Relaxed structures from a DFT study of interstitial Ar at the perfect 60° dislocation in Si (Fd-3m)

They can include metastable forms and reference structures, such as a clean host or a free molecule. Learned potentials proposed many of the starting structures, and made any amorphous part.

The defect in the dipole's cell (ArSi576, charge +2), relaxed in r2SCAN:
577
Lattice="18.2425 -18.9558 -1.0481 21.6862 18.9558 0.6063 0 0 15.3992" pbc="T T T"
Si 23.784 -0.413 -0.155
Si 17.624 -2.761 -0.065
Si 25.903 0.455 -0.107
Si 19.825 -16.201 0.006
Si 22.108 -15.403 0.019
Si 20.046 -6.725 0.047
Si 22.259 -5.931 0.047
Si 15.471 -3.597 0.001
Si 22.097 -3.565 -0.032
Si 24.306 -2.746 -0.01
Si 15.478 -15.434 0.055
Si 15.635 -13.082 0.129
Si 22.274 -13.034 0.069
Si 17.84 -12.253 0.083
Si 24.548 -12.272 0.11
Si 17.889 -9.892 0.103
Si 24.594 -9.878 0.107
Si 20.1 -9.089 0.078
Si 13.498 -6.833 0.141
Si 26.843 -6.653 0.121
Si 15.641 -5.95 0.081
Si 29.093 -3.313 0.142
Si 11.299 -3.174 0.138
Si 13.539 -9.151 0.169
Si 26.851 -9.078 0.167
Si 29.098 -5.766 0.188
Si 11.339 -9.882 0.342
Si 31.543 -2.639 0.34
Si 10.893 -0.927 0.327
Si 32.237 -0.329 0.426
Si 9.128 -6.139 0.478
Si 38.811 -0.428 0.509
Si 34.511 0.393 0.508
Si 6.914 -6.785 0.606
Si 9.145 -3.856 0.592
Si 34.947 2.729 0.72
Si 4.997 -2.745 0.756
Si 30.794 3.841 0.889
Si 33.023 6.77 0.874
Si 5.44 -0.41 0.965
Si 7.713 0.313 1.035
Si 1.155 0.41 0.97
Si 30.808 6.125 1.004
Si 8.401 2.621 1.132
Si 28.597 9.866 1.138
Si 29.046 0.924 1.225
Si 10.842 3.29 1.342
Si 10.842 5.742 1.297
Si 26.435 6.822 1.343
Si 13.09 9.053 1.317
Si 26.396 9.138 1.313
Si 24.304 13.066 1.349
Si 28.639 3.174 1.365
Si 17.677 5.909 1.438
Si 24.291 5.941 1.412
Si 13.096 6.629 1.363
Si 19.889 6.704 1.439
Si 19.838 9.069 1.404
Si 15.346 9.855 1.375
Si 22.048 9.875 1.38
Si 15.395 12.249 1.369
Si 22.099 12.235 1.396
Si 17.669 13.014 1.411
Si 24.466 15.418 1.42
Si 15.621 2.725 1.499
Si 17.831 3.543 1.522
Si 24.454 3.591 1.499
Si 17.842 15.383 1.46
Si 20.126 16.185 1.473
Si 22.305 2.744 1.556
Si 13.973 -0.454 1.673
Si 20.517 -0.417 1.739
Si 16.113 0.388 1.665
Si 27.177 -0.295 1.793
Si 22.69 0.399 1.755
Si 18.755 -15.401 1.939
Si 18.749 -3.57 1.878
Si 25.542 -3.501 1.944
Si 14.374 -2.803 1.919
Si 20.935 -2.764 1.87
Si 16.52 -16.239 1.961
Si 18.929 -13.04 1.998
Si 21.167 -12.24 1.993
Si 21.22 -9.871 2.003
Si 16.795 -9.099 2.032
Si 23.458 -9.083 2.021
Si 16.736 -6.744 2.008
Si 23.42 -6.703 1.983
Si 18.921 -5.931 1.964
Si 25.655 -5.887 2.022
Si 12.36 -3.906 2.045
Si 27.786 -2.612 2.005
Si 14.575 -12.262 2.061
Si 14.611 -9.925 2.092
Si 27.976 -9.924 2.111
Si 30.232 -6.626 2.136
Si 12.435 -6.188 2.118
Si 32.523 -5.888 2.239
Si 10.236 -9.16 2.303
Si 32.645 -3.501 2.272
Si 34.993 -2.767 2.341
Si 31.196 0.705 2.259
Si 10.229 -6.862 2.367
Si 35.513 -0.435 2.427
Si 37.779 0.378 2.446
Si 8.129 -2.947 2.549
Si 5.866 -5.963 2.552
Si 5.944 -3.638 2.653
Si 33.957 3.615 2.66
Si 10.847 -0.894 2.773
Si 31.755 2.936 2.755
Si 34.055 5.944 2.772
Si 2.203 -0.399 2.894
Si 4.486 0.405 2.933
Si 8.57 -0.666 2.958
Si 4.957 2.743 2.992
Si 29.714 6.832 2.975
Si 29.697 9.133 3.038
Si 7.301 3.466 3.059
Si 7.421 5.856 3.092
Si 9.71 6.598 3.198
Si 11.965 9.897 3.221
Si 25.308 9.936 3.231
Si 12.148 2.625 3.323
Si 14.287 5.873 3.309
Si 27.544 6.063 3.255
Si 16.522 6.686 3.349
Si 23.188 6.731 3.331
Si 16.485 9.066 3.31
Si 23.135 9.085 3.302
Si 18.723 9.853 3.328
Si 18.777 12.222 3.334
Si 25.346 12.261 3.263
Si 21.017 13.024 3.33
Si 25.558 2.796 3.436
Si 14.396 3.492 3.388
Si 27.639 3.744 3.382
Si 21.005 5.914 3.373
Si 21.2 15.386 3.388
Si 23.442 16.218 3.371
Si 12.69 0.308 3.502
Si 18.989 2.746 3.471
Si 21.175 3.554 3.46
Si 17.211 -0.424 3.634
Si 19.374 0.398 3.633
Si 23.913 -0.395 3.691
Si 26.079 0.483 3.704
Si 15.481 -3.601 3.846
Si 22.105 -3.557 3.814
Si 17.63 -2.766 3.792
Si 24.322 -2.743 3.839
Si 19.824 -16.198 3.855
Si 15.465 -15.434 3.892
Si 22.105 -15.395 3.867
Si 22.273 -13.029 3.917
Si 17.839 -12.253 3.93
Si 20.101 -9.088 3.926
Si 20.049 -6.721 3.893
Si 15.64 -5.956 3.936
Si 22.264 -5.926 3.894
Si 11.22 -2.993 3.852
Si 15.629 -13.078 3.968
Si 24.546 -12.267 3.957
Si 17.889 -9.892 3.951
Si 24.594 -9.875 3.954
Si 13.543 -9.182 4.048
Si 26.85 -9.078 4.015
Si 13.511 -6.872 4.046
Si 26.841 -6.653 3.969
Si 29.093 -5.767 4.031
Si 29.083 -3.316 3.981
Si 11.337 -9.903 4.197
Si 31.513 -2.647 4.179
Si 32.085 -0.315 4.185
Si 9.137 -6.093 4.317
Si 34.422 0.402 4.316
Si 6.923 -6.755 4.449
Si 9.137 -3.796 4.418
Si 38.823 -0.434 4.355
Si 5.022 -2.747 4.624
Si 34.925 2.73 4.552
Si 33.015 6.746 4.731
Si 1.145 0.415 4.809
Si 30.804 3.79 4.757
Si 5.542 -0.422 4.857
Si 30.8 6.086 4.862
Si 7.883 0.292 4.974
Si 8.435 2.627 4.993
Si 28.599 9.894 4.984
Si 26.422 6.865 5.143
Si 26.392 9.174 5.137
Si 10.857 3.298 5.201
Si 10.848 5.747 5.151
Si 13.099 6.633 5.213
Si 13.091 9.056 5.165
Si 15.348 9.853 5.225
Si 22.049 9.876 5.234
Si 15.397 12.245 5.219
Si 24.31 13.062 5.213
Si 15.609 2.724 5.347
Si 28.717 2.998 5.322
Si 24.449 3.592 5.342
Si 17.673 5.905 5.29
Si 24.294 5.946 5.251
Si 19.887 6.702 5.293
Si 19.837 9.068 5.257
Si 22.1 12.237 5.25
Si 17.671 13.009 5.26
Si 17.844 15.376 5.306
Si 24.481 15.417 5.285
Si 20.126 16.181 5.319
Si 22.301 2.749 5.398
Si 17.827 3.537 5.374
Si 13.838 -0.501 5.497
Si 16.005 0.376 5.502
Si 20.542 -0.416 5.563
Si 22.707 0.405 5.559
Si 18.754 -3.572 5.729
Si 20.939 -2.764 5.717
Si 27.235 -0.326 5.677
Si 16.511 -16.234 5.802
Si 18.751 -15.403 5.787
Si 18.926 -13.042 5.847
Si 21.166 -12.242 5.844
Si 23.417 -6.707 5.834
Si 18.93 -5.931 5.814
Si 12.287 -3.738 5.808
Si 25.538 -3.513 5.795
Si 14.376 -2.808 5.758
Si 14.591 -12.276 5.915
Si 21.217 -9.873 5.853
Si 16.801 -9.097 5.882
Si 23.457 -9.088 5.871
Si 16.745 -6.741 5.858
Si 12.387 -6.062 5.933
Si 25.652 -5.895 5.873
Si 27.787 -2.643 5.857
Si 14.628 -9.949 5.951
Si 27.976 -9.919 5.96
Si 30.233 -6.621 5.982
Si 10.24 -9.143 6.143
Si 32.523 -5.88 6.083
Si 32.648 -3.49 6.112
Si 10.22 -6.842 6.206
Si 34.996 -2.762 6.181
Si 35.498 -0.427 6.227
Si 31.376 0.652 6.18
Si 37.774 0.381 6.271
Si 5.883 -5.959 6.409
Si 8.19 -2.948 6.424
Si 29.092 0.886 6.351
Si 5.988 -3.63 6.519
Si 33.996 3.622 6.52
Si 31.81 2.934 6.622
Si 34.071 5.948 6.626
Si 2.178 -0.394 6.725
Si 4.443 0.417 6.743
Si 4.953 2.749 6.834
Si 29.706 6.853 6.812
Si 8.771 -0.723 6.915
Si 7.3 3.481 6.899
Si 7.42 5.866 6.937
Si 29.7 9.151 6.878
Si 9.709 6.604 7.046
Si 27.579 3.893 7.141
Si 27.502 6.174 7.067
Si 11.966 9.901 7.069
Si 25.326 9.91 7.095
Si 25.364 12.247 7.122
Si 12.151 2.594 7.182
Si 14.393 3.482 7.242
Si 14.283 5.867 7.161
Si 21.014 5.911 7.224
Si 16.518 6.682 7.2
Si 23.2 6.728 7.182
Si 16.482 9.061 7.16
Si 23.142 9.082 7.153
Si 18.72 9.851 7.179
Si 18.774 12.22 7.186
Si 21.011 13.023 7.181
Si 21.191 15.384 7.236
Si 23.426 16.223 7.214
Si 18.995 2.744 7.32
Si 25.56 2.798 7.264
Si 21.182 3.55 7.312
Si 17.215 -0.419 7.447
Si 12.752 0.282 7.426
Si 23.814 -0.408 7.521
Si 19.393 0.396 7.459
Si 25.948 0.451 7.494
Si 17.625 -2.761 7.635
Si 19.824 -16.201 7.704
Si 22.108 -15.403 7.718
Si 20.047 -6.724 7.746
Si 22.26 -5.93 7.745
Si 15.472 -3.597 7.701
Si 22.098 -3.564 7.662
Si 24.306 -2.745 7.681
Si 15.482 -15.433 7.752
Si 15.637 -13.081 7.828
Si 22.274 -13.034 7.768
Si 17.842 -12.252 7.781
Si 24.548 -12.272 7.809
Si 17.89 -9.891 7.802
Si 24.594 -9.878 7.805
Si 20.101 -9.088 7.777
Si 13.498 -6.832 7.841
Si 26.844 -6.654 7.819
Si 15.641 -5.949 7.78
Si 29.094 -3.314 7.834
Si 11.298 -3.175 7.839
Si 13.54 -9.15 7.868
Si 26.851 -9.079 7.866
Si 29.1 -5.767 7.883
Si 11.34 -9.882 8.04
Si 31.55 -2.645 8.038
Si 10.892 -0.927 8.029
Si 32.289 -0.347 8.062
Si 9.128 -6.14 8.179
Si 38.809 -0.427 8.204
Si 34.546 0.39 8.188
Si 6.913 -6.786 8.308
Si 9.145 -3.856 8.293
Si 34.952 2.731 8.413
Si 4.997 -2.745 8.457
Si 30.79 3.849 8.577
Si 33.024 6.77 8.572
Si 5.439 -0.409 8.666
Si 7.711 0.313 8.736
Si 1.153 0.41 8.667
Si 30.808 6.131 8.698
Si 29.086 0.906 8.761
Si 8.4 2.621 8.832
Si 28.597 9.865 8.841
Si 28.645 3.141 9.038
Si 10.841 3.29 9.042
Si 10.841 5.742 8.996
Si 26.442 6.81 9.048
Si 13.089 9.054 9.013
Si 26.399 9.13 9.016
Si 17.677 5.909 9.138
Si 24.296 5.932 9.107
Si 13.095 6.63 9.061
Si 19.89 6.704 9.14
Si 19.838 9.068 9.105
Si 15.346 9.854 9.073
Si 22.048 9.874 9.081
Si 15.394 12.247 9.066
Si 22.098 12.235 9.097
Si 17.668 13.015 9.11
Si 24.304 13.067 9.052
Si 24.465 15.418 9.122
Si 15.622 2.724 9.199
Si 17.832 3.543 9.222
Si 24.464 3.58 9.189
Si 17.843 15.384 9.155
Si 20.126 16.185 9.17
Si 22.311 2.743 9.252
Si 13.973 -0.454 9.373
Si 20.532 -0.416 9.429
Si 27.176 -0.284 9.414
Si 16.114 0.388 9.365
Si 22.71 0.399 9.438
Si 18.755 -15.401 9.638
Si 18.752 -3.568 9.577
Si 25.527 -3.512 9.635
Si 14.374 -2.804 9.619
Si 20.939 -2.764 9.568
Si 16.52 -16.238 9.661
Si 18.928 -13.04 9.698
Si 21.167 -12.241 9.692
Si 21.218 -9.873 9.702
Si 16.797 -9.096 9.731
Si 23.456 -9.087 9.72
Si 16.737 -6.743 9.707
Si 23.417 -6.708 9.682
Si 18.923 -5.929 9.663
Si 25.651 -5.895 9.72
Si 12.36 -3.908 9.745
Si 27.762 -2.635 9.683
Si 14.581 -12.257 9.76
Si 14.614 -9.921 9.791
Si 27.974 -9.925 9.81
Si 30.232 -6.631 9.832
Si 12.434 -6.19 9.817
Si 32.524 -5.891 9.937
Si 31.301 0.742 9.854
Si 10.235 -9.165 10.002
Si 32.657 -3.507 9.97
Si 35 -2.767 10.039
Si 10.229 -6.866 10.066
Si 35.519 -0.435 10.125
Si 37.782 0.378 10.144
Si 8.128 -2.948 10.249
Si 5.866 -5.964 10.253
Si 5.943 -3.639 10.354
Si 31.769 2.96 10.441
Si 33.972 3.625 10.356
Si 10.847 -0.895 10.474
Si 34.062 5.952 10.471
Si 2.196 -0.398 10.595
Si 4.481 0.406 10.633
Si 8.569 -0.666 10.658
Si 4.954 2.743 10.692
Si 29.715 6.821 10.675
Si 29.696 9.123 10.739
Si 7.3 3.465 10.758
Si 7.42 5.856 10.791
Si 9.709 6.597 10.897
Si 11.965 9.894 10.918
Si 25.31 9.93 10.931
Si 12.148 2.625 11.023
Si 14.286 5.875 11.008
Si 27.555 6.023 10.951
Si 16.522 6.687 11.049
Si 23.192 6.723 11.029
Si 16.484 9.067 11.009
Si 23.137 9.078 11.001
Si 18.722 9.854 11.028
Si 18.776 12.223 11.034
Si 25.346 12.257 10.964
Si 21.016 13.025 11.03
Si 25.554 2.783 11.133
Si 14.396 3.492 11.087
Si 27.654 3.692 11.081
Si 21.007 5.911 11.072
Si 21.197 15.387 11.088
Si 23.439 16.22 11.071
Si 12.69 0.307 11.202
Si 18.993 2.744 11.169
Si 21.18 3.552 11.158
Si 17.219 -0.424 11.332
Si 19.385 0.397 11.328
Si 23.913 -0.398 11.384
Si 26.076 0.475 11.397
Si 15.482 -3.602 11.546
Si 22.105 -3.559 11.514
Si 17.633 -2.767 11.491
Si 24.321 -2.746 11.537
Ar 29.219 -0.38 11.546
Si 19.821 -16.198 11.555
Si 15.471 -15.427 11.593
Si 22.102 -15.397 11.567
Si 22.27 -13.031 11.617
Si 17.842 -12.251 11.63
Si 20.102 -9.087 11.625
Si 20.049 -6.721 11.593
Si 15.64 -5.957 11.636
Si 22.263 -5.927 11.594
Si 11.22 -2.995 11.551
Si 15.633 -13.074 11.668
Si 24.543 -12.272 11.657
Si 17.89 -9.89 11.65
Si 24.589 -9.881 11.654
Si 13.541 -9.185 11.748
Si 26.844 -9.088 11.715
Si 13.51 -6.875 11.746
Si 26.83 -6.669 11.67
Si 29.085 -5.807 11.737
Si 29.066 -3.384 11.686
Si 11.335 -9.911 11.896
Si 31.538 -2.658 11.876
Si 32.147 -0.286 11.867
Si 9.137 -6.095 12.016
Si 34.457 0.416 12.027
Si 6.923 -6.76 12.148
Si 9.137 -3.798 12.117
Si 38.814 -0.432 12.061
Si 5.02 -2.746 12.323
Si 34.932 2.743 12.255
Si 33.011 6.737 12.431
Si 1.138 0.416 12.512
Si 30.794 3.763 12.463
Si 5.539 -0.421 12.556
Si 30.798 6.064 12.562
Si 7.881 0.292 12.674
Si 8.434 2.627 12.693
Si 28.6 9.888 12.684
Si 26.43 6.846 12.836
Si 26.396 9.159 12.833
Si 10.857 3.298 12.901
Si 10.848 5.747 12.85
Si 13.099 6.633 12.912
Si 13.09 9.057 12.866
Si 15.347 9.854 12.925
Si 22.049 9.874 12.931
Si 15.396 12.246 12.92
Si 22.1 12.236 12.949
Si 24.309 13.062 12.911
Si 15.61 2.724 13.046
Si 24.452 3.583 13.045
Si 17.673 5.905 12.989
Si 24.297 5.938 12.952
Si 19.888 6.701 12.991
Si 19.837 9.067 12.956
Si 17.67 13.01 12.961
Si 17.844 15.377 13.009
Si 24.479 15.418 12.984
Si 20.124 16.182 13.02
Si 22.302 2.747 13.098
Si 28.713 2.956 13.055
Si 17.828 3.537 13.072
Si 13.841 -0.501 13.196
Si 16.009 0.376 13.199
Si 20.546 -0.417 13.263
Si 22.713 0.403 13.26
Si 18.756 -3.572 13.43
Si 20.942 -2.765 13.418
Si 16.509 -16.234 13.506
Si 18.75 -15.404 13.489
Si 18.925 -13.042 13.549
Si 21.165 -12.244 13.544
Si 23.413 -6.71 13.535
Si 18.93 -5.932 13.514
Si 12.287 -3.739 13.507
Si 25.531 -3.517 13.501
Si 14.376 -2.809 13.456
Si 27.164 -0.308 13.495
Si 14.591 -12.276 13.616
Si 21.216 -9.875 13.553
Si 16.8 -9.097 13.582
Si 23.455 -9.09 13.571
Si 16.745 -6.742 13.558
Si 12.386 -6.063 13.633
Si 25.648 -5.899 13.575
Si 27.772 -2.647 13.576
Si 14.628 -9.95 13.652
Si 27.975 -9.921 13.661
Si 30.234 -6.629 13.69
Si 10.239 -9.146 13.842
Si 32.523 -5.878 13.786
Si 32.654 -3.487 13.818
Si 10.22 -6.844 13.905
Si 34.998 -2.761 13.886
Si 31.361 0.642 13.907
Si 35.489 -0.425 13.951
Si 37.767 0.381 13.984
Si 5.883 -5.959 14.107
Si 8.19 -2.948 14.122
Si 5.987 -3.63 14.217
Si 29.068 0.876 14.221
Si 33.992 3.621 14.225
Si 31.807 2.922 14.333
Si 34.07 5.946 14.328
Si 2.176 -0.394 14.425
Si 4.442 0.417 14.443
Si 4.953 2.749 14.533
Si 29.708 6.842 14.513
Si 8.772 -0.723 14.613
Si 7.299 3.48 14.599
Si 7.419 5.866 14.637
Si 29.701 9.142 14.577
Si 9.709 6.603 14.746
Si 27.501 6.169 14.77
Si 11.967 9.896 14.774
Si 25.327 9.907 14.787
Si 25.364 12.245 14.817
Si 12.151 2.594 14.881
Si 14.393 3.483 14.94
Si 27.574 3.887 14.852
Si 14.283 5.867 14.86
Si 21.014 5.911 14.922
Si 16.518 6.682 14.9
Si 23.2 6.727 14.879
Si 16.482 9.062 14.86
Si 23.142 9.081 14.851
Si 18.72 9.851 14.878
Si 18.774 12.22 14.885
Si 21.011 13.023 14.88
Si 21.19 15.384 14.937
Si 23.425 16.223 14.913
Si 18.994 2.744 15.019
Si 25.55 2.8 14.985
Si 21.182 3.55 15.011
Si 17.215 -0.419 15.147
Si 12.753 0.282 15.124
Si 19.394 0.396 15.159
